Formula; System; Method; Lowest Wiberg bond order from Zr to the ligand's phosphoryl O; Highest Wiberg bond order from Zr to the ligand's phosphoryl O; Wiberg bond order from Zr to hydroxide; Lowest Wiberg bond order from Zr to water; Highest Wiberg bond order from Zr to water
aqueous [Zr(C2H5O7P2)(OH)(H2O)4]; "dodecahedral, singlet, ligand bound by 3 phosphoryl O, protonated at alcohol O and phosphoryl O; ligand, in any protonation state: 1-hydroxyethane-1,1-diphosphonate"; ωB97M-V/SMD//B3LYP-D4 with no outer waters; 0.41; 0.54; 0.86; 0.32; 0.33